| Formula | Symmetry | Case | observed | Functional | Remark | Result |
|---|---|---|---|---|---|---|
| amorphous In-Ga-O with In:Ga = 1:5 | - | H atom (neighbours Ga at 1.63 Å (which has 3 O), In at 2.19 Å (4 O); nearest O at 2.57 and 2.79 Å) at an O vacancy holding one H (charge 0; as H on metal; the missing O was bonded to 1 In and 2 Ga; nearest metals In at 1.9 Å, Ga at 2.0 Å, Ga at 2.3 Å, Ga at 3.2 Å and Ga at 3.6 Å) | - | r2SCAN meta-GGA | a learned potential made the glass; this form is never the stable one in HSE06 | N<sub>s</sub>↑ − N<sub>s</sub>↓ in the atom's PAW sphere 0.046 electrons |
| SiH<sub>3</sub>OCH<sub>3</sub>(a) → SiH<sub>2</sub>OCH<sub>3</sub>(a) + H(a) on the Si-terminated (10-12) face of TaSi<sub>2</sub> | - | - | - | rev-vdW-DF2 | this method missed its lab check | E<sub>a</sub> from the adsorbed reactant 0.10 eV; E<sub>TS</sub> − E(gas-phase reactant) -1.09 eV |
| attack of aqueous H<sub>3</sub>PO<sub>4</sub> on Si(SiH<sub>3</sub>)<sub>3</sub>–H (molecular model of Si) with Si–H bond rupture | - | explicit solvation by 3 extra waters, 1 molar etchant, direct channel, not via an adduct | - | ωB97M-V/C-PCM//B3LYP-D4 | this method missed its lab check; the change with temperature is unreliable | per-bond log10 TST rate (rate in s⁻¹) for 1 M etchant at T = 80 °C -8.2; per-bond log10 TST rate (rate in s⁻¹) for 1 M etchant at T = 160 °C -5.9 |
| OH-terminated α-cristobalite SiO<sub>2</sub>(101) bearing 4.9 single Si–OH groups per square nanometer | - | Ti atom (in C12H33N4Ti; bonded to 4 N, and to O of the surface) of reacted Ti(NEtMe)4 (turned into C12H33N4Ti (with H from the slab, on O)), adsorbed at a surface density of 0.61 × 10¹⁴ per cm² | - | HSE06 ΔSCF on r²SCAN+rVV10 geometries | not checked against measurements; other products may be lower; less sure for a transition metal in a compound | core-level Ti 2p3/2 binding-energy shift (relative to Ti bonded to 4 N in gaseous Ti(NEtMe)4) 1.03 eV |
| B at the Σ5 symmetric tilt grain boundary with [001] tilt axis and (310) GB plane in bcc W | - | lowest-energy site, one solute atom per 0.79 nm² | - | r2SCAN meta-GGA | - | shortest B-W distance from the solute 2.28 Å; Bader partial charge of the B impurity atom -1.19 e; Voronoi polyhedral volume of the B solute atom 11.0 Å3 |
| F in place of one Al atom 4.2 Å below the Al/Ni-terminated NiAl(110) surface | - | F relaxes off the site | - | BEEF-vdW on rescaled rev-vdW-DF2 geometries | the same calculation in rev-vdW-DF2 missed its lab check on pure metals | substitutional formation energy E<sub>f</sub> (μ_F from gaseous HF minus 1/2 H<sub>2</sub>, μ_Al from bulk solid Al) 3.50 eV |
| an isolated pair of neutral Ni and Hg atoms | - | lowest electronic state found, relative to the separate atoms | - | scalar-relativistic r²SCAN | not checked against measurements | potential energy of interaction with the atoms 0.8 Å apart 464.4 eV; potential energy of interaction with the atoms 0.9 Å apart 283.7 eV; potential energy of interaction with the atoms 1 Å apart 178.4 eV; potential energy of interaction with the atoms 1.1 Å apart 114.1 eV; potential energy of interaction with the atoms 1.2 Å apart 73.42 eV; potential energy of interaction with the atoms 1.3 Å apart 47.00 eV |
| the gas-phase ion-pair formation e⁻ + AuS → Au⁺ + S⁻ + e⁻ | - | - | - | r²SCAN-D4//ωB97X-D3(BJ) | not checked against measurements; includes a large, rough spin-orbit shift | thermodynamic threshold energy at 0 K 10.50 eV |
| fivefold-coordinated site on the α-AlF<sub>3</sub> (01-12) surface | - | reaction Al(NMe2)2* + F* → Al vacancy + AlF(NMe2)2(g) at a top Al atom (originally bonded to 5 F), surface area of 1.92 nm² per cell | - | rev-vdW-DF2//r²SCAN+rVV10 | not checked against measurements; a state may be metastable | desorption energy (E<sub>des</sub>) of the etch product 3.98 eV |
| isolated neutral Be–Cr atom pair | - | most stable electronic state found within the spin-unrestricted approach | - | scalar-relativistic r²SCAN | - | twice the total spin projection (2S_z) at 2 Å 6; twice the total spin projection (2S_z) at 2.2 Å 6 |
| surface reaction CH<sub>2</sub>N_ads → HCN_ads + H_ads on single-crystal Co(0001) | - | - | - | r²SCAN+rVV10//rev-vdW-DF2 | the same calculation in rev-vdW-DF2 missed its lab check | E<sub>a</sub> from the adsorbed reactant 0.88 eV |
| the reaction CCHCHCHCCHC* → CHCCHCHCHC* + C* on Rh(211) | - | - | - | optB88-vdW//rev-vdW-DF2 | not checked against measurements | reaction energy relative to isolated adsorbed species, without coadsorbate interactions -0.39 eV |
| *SiI<sub>2</sub>N(C(CH<sub>3</sub>)(NCH<sub>3</sub>))(CH<sub>3</sub>) → *Me-amd + *SiI<sub>2</sub> on NiSi(111) (Ni/Si-term.) | - | Me-amd: N,N'-dimethylacetamidinate | - | harmonic transition-state theory on rev-vdW-DF2 | this method missed its lab check on barriers; the surface itself rearranges; a bond is so stretched that an adsorbate may be little more than its pieces; only an estimate, as no saddle converged | log10(k<sub>rev</sub>/s⁻¹) at 300 °C, per site at unit coverages 4.7 |
| ion-pair production in the gas phase (e + SnCl<sub>4</sub>(OH<sub>2</sub>) → SnCl<sub>3</sub>(OH<sub>2</sub>)⁺ + Cl⁻ + e) | - | - | - | B2GP-PLYP-D3(BJ)//ωB97X-D3(BJ) | not checked against measurements | thermodynamic threshold energy at 0 K 7.26 eV |
| Al–O bond cleavage in Al(OH)F(H<sub>2</sub>O)-OAl(OH)<sub>2</sub>(H<sub>2</sub>O) (a cluster model of Al<sub>2</sub>O<sub>3</sub>) by HF<sub>2</sub>⁻ in aqueous solution | - | 3 additional explicit water molecules, 1 M etchant, pathway in which the metal first binds the incoming group | - | PBE0-D3(BJ)/SMD//B3LYP-D4 | this method missed its lab check; includes the metal's uptake of water; the metal may hold too few waters; forms with a further bridge, which can be much lower, were left out | free energy of the product complex with respect to the isolated reactants at 25 °C -50.6 kJ mol⁻¹ |
| amorphous Si<sub>3</sub>N<sub>4</sub> with surface densities of 4.3 NH<sub>2</sub> and 4.3 NH per nm² | - | HfCl4 adsorbed on a full inhibitor layer of pivalic acid (bound by tBuCOOH + NH2* → C5H9O2* + NH3; 3.4 per nm²), less one molecule per cell,, supercell area 1.16 nm², p<sub>gas</sub> = 10 Pa | - | transition-state theory on optB88-vdW//r²SCAN+rVV10 | not checked against measurements; one patch of a glass that a learned potential made; the slab has a lower form; with estimated vibrations | log10(equilibrium coverage) of the molecularly adsorbed species at 250 °C, as a fraction of sites and with reactions neglected -1.7 |
| clean (110)-oriented GaP surface | - | reaction SiH4(g) → SiH3* + H* (dissociative adsorption; SiH3 goes to the P atom and H to the Ga atom) at two bonded surface atoms (bare Ga and bare P), in-plane supercell area of 1.25 nm² | - | r²SCAN+rVV10 | - | vibrational zero-point contribution to the energy barrier from the adsorbed state -0.02 eV; vibrational zero-point contribution to the saddle-point energy relative to the reactants at infinite separation 0.02 eV; zero-point vibrational energy (ZPVE) correction to the adsorption energy prior to reaction 0.04 eV; zero-point correction to the reaction energy (from the separated reactants to the product) 0.03 eV |
| cubic diamond (C) | - | Cl<sub>C</sub>, charge -2, spin 1/2, about Cs symmetry, nucleus: C with 4 C at 1.53 to 1.55 Å, 2.34 Å from the atom with the most spin, mean of 2 alike | - | DD-PBE0 on HSE06 geometries | - | isotropic ¹³C hyperfine coupling constant 36.6 MHz; dipolar ¹³C hyperfine coupling constant T (A∥ = a<sub>iso</sub> + 2T) 2.47 MHz; Voronoi spin population of the atom 0.028 electrons |
| CF<sub>3</sub>C(O)<sub>2</sub>CHC(CF<sub>3</sub>)O(a) → CHC(CF<sub>3</sub>)O(a) + CF<sub>3</sub>C(O)O(a) on the iridium (211) surface | - | - | - | harmonic transition-state theory on rev-vdW-DF2 | this method missed its lab check on barriers | log10 of the forward rate constant in s⁻¹ at 200 °C 8.5; log10 of the forward rate constant in s⁻¹ at 300 °C 9.3; log10 of the forward rate constant in s⁻¹ at 400 °C 9.8; log10(k<sub>rev</sub>/s⁻¹) at 300 °C, per site at unit coverages -3.7 |
| In-substituted wurtzite GaN (8.33% cation-site substitution) | - | (0001) film, +2% epitaxial strain, one Ga<sub>44</sub>In<sub>4</sub>N<sub>48</sub> SQS supercell | - | r²SCAN+rVV10 | not checked against measurements | clamped static relative permittivity perpendicular to the c axis 10.50; static dielectric tensor component ε<sub>33</sub> at fixed strain 11.15 |
| ion-pair production in the gas phase (e + AlHCl<sub>2</sub> → AlHCl⁺ + Cl⁻ + e) | - | - | - | ωB97M-V//ωB97X-D3(BJ) | not checked against measurements | thermodynamic threshold energy at 0 K 8.85 eV |
| first transition state in the aqueous cleavage of the Si-O bond of Si(NHSiH3)(OSiH3)(OH)-OSiH3 (a cluster model of silicon oxynitride) by water (helped by H3PO4) | - | 3 further explicit waters, etchant at 1 mol/L, associative path; at this point: Si-O forms | - | B3LYP-D4/C-PCM | - | interatomic distance r(Si-O) for the bond to the departing group 1.609 Å; magnitude of the imaginary wavenumber 131 cm-1; r(Si–O, forming) 2.358 Å; angle between the incoming and leaving groups at the reaction center 82 ° |
| a-In–Ga–Zn–O with cation ratio In:Ga:Zn = 1:1:4 | - | O atom (bonded to 1 In, 1 Ga and 2 Zn; 3.66 Å from the defect) at interstitial H (charge -1; as a hydroxyl; nearest metals Ga at 2.5 Å, Zn at 2.7 Å, In at 2.8 Å, Ga at 3.4 Å and Zn at 3.6 Å) | - | HSE06 on r²SCAN geometries | such values missed their lab check; a learned potential made the glass; metals trap two of the electrons, and in HSE06 such forms are almost never as stable as charge +1; includes a lasting rearrangement of the glass | ¹⁷O quadrupole coupling C_Q (eQV_zz/h) -2.63 MHz |
| the aqueous cleavage of the In-O bond of [In(OH)3-OSi(OH)3]⁻ (a cluster model of a silicate of In) by HF2⁻ | - | 3 further explicit waters, etchant at 1 mol/L, a path on which the metal first binds the new group | - | LC-ωPBE-D3(BJ)/SMD//B3LYP-D4 | this method missed its lab check; the change with temperature is unreliable; continuum solvation is poor at so high a charge; the metal has fewer neighbors than in many solids, so may react far more easily than its film; the metal may hold too few waters; ωB97M-V's barriers on metals are below measured ones; forms with a further bridge, which can be much lower, were left out | per-bond log10 TST rate (rate in s⁻¹) for 1 M etchant at T = 80 °C 8.9 |
| α-Al<sub>2</sub>O<sub>3</sub> | - | C<sub>Al</sub>-V<sub>O</sub> pair, charge +3, C1 symmetry, local vibrational mode: the 2nd highest of 3 | - | r2SCAN meta-GGA | its lab check passed, but had no case like this | harmonic vibrational frequency 1442 cm-1; harmonic wavenumber ν̃ with the defect's carbon-12 atom replaced by carbon-13 1401 cm-1 |
| clean Mo(110) vs. amorphous SiO<sub>2</sub> with 4.1 OH/nm² | - | initial uptake of tricarbonyl(trimethylenemethane)ruthenium after the inhibitor (dimethylamino)trimethylsilane (100 Pa; a full layer wherever it stays), precursor pressure of 10 Pa | - | transition-state theory on r²SCAN+rVV10 (no better than guessing on published processes) | this method missed its lab check on sticking probabilities; first steps on ideal surfaces, not a film's selectivity; one patch of a glass that a learned potential made; the limits are for a further step that takes 1 s or no time; the reference surface relaxed to a lower form; the slab has a lower form; this approach missed its lab check on selectivity; uptake on Mo(110) is rough; uptake on SiO2 is rough | lower bound on log10 of the ratio of uptake rates, Mo(110) to SiO<sub>2</sub>, at 150 °C 26.0; lower bound on log10 of the ratio of uptake rates, Mo(110) to SiO<sub>2</sub>, at 250 °C 21.0; upper end of the range of log10(rate on Mo(110) / rate on SiO<sub>2</sub>) for uptake at 150 °C 29.7; upper end of the range of log10(rate on Mo(110) / rate on SiO<sub>2</sub>) for uptake at 250 °C 25.9 |
| 4H-SiC | - | Mo<sub>i</sub>, total magnetic moment 2 μB for q = +2 and 1 μB for q = +1 | - | HISS | the spin is unsure; such values missed their lab check | 0 K emission peak width (FWHM) for capture of a CBM electron by the +2 charge state 0.40 eV |
| NiSi<sub>2</sub> | Fm-3m | (111) surface, outer planes as cut: Ni/Si/Si/Ni at depths of 0.0/0.8/2.4/3.1 Å | NiSi2 (Fm-3m): work function 5.03 eV | RPBE//rev-vdW-DF2 | not checked against measurements | WF 4.03 eV |
| bare AlN(10-10) | - | surface Al atom (bonded to 3 N, and to C of the adsorbate; 0.2 Å above the adsorbate-free surface's top heavy atom) beside reacted SiHMe3 (split into C2H7Si (on Al and N) and CH3 (on Al)), coverage 1.08 per nm² | - | HSE06 ΔSCF on r²SCAN+rVV10 geometries | its lab check passed, but had no case like this; other products may be lower | Al 2p3/2 binding energy shift relative to the substrate peak 0.40 eV |
| gas-phase dissociation ZrCpMe2 → ZrMe2 + Cp | - | - | - | ωB97M-V//ωB97X-D3(BJ) | not checked against measurements; a ground state's spin is unsure | D_0 4.63 eV |
| clean TiN(100) | - | MoF6 adsorbed on a full inhibitor layer of acetylacetone (enol) (bound by Hacac → C5H7O2* + ½ H2; 3.4 per nm²), less one molecule per cell,, A = 1.78 nm² per cell | - | optB88-vdW//r²SCAN+rVV10 | not checked against measurements | E<sub>ads</sub> of the molecule (negative = bound) -3.69 eV |
| Cl substituting for Si at the coincidence interface of Si-terminated NiSi2(111) with Ti-terminated TiN(111) | - | most energetically favourable site, 1 impurity atom per 0.88 nm², cell matching 7:12, misorientation 10.9°, strain on TiN -2.8%/-2.8% | - | r2SCAN meta-GGA | an idealized interface, with no sites tried inside the TiN | Voronoi polyhedral volume of the Cl solute atom 14.9 Å3 |